WC gives a 2D slab of Sn5GeS6 (remark: doubtful: it includes the strain energy of another functional's geometry) a mixing energy relative to isostructural GeS and SnS sheets of 3.873 meV/atom.